crystal & symmetry & method & ΔH$_{f}$ [eV/atom] \\
\hline
Ba$_{2}$SrCu$_{3}$In$_{9}$ & Fmm2, no. 42 & DFT-r2SCAN & -0.41 \\
Hg$_{4}$AgCuAl$_{2}$ & R$\bar{3}$m, no. 166 & DFT-PBEsol & 0.13 \\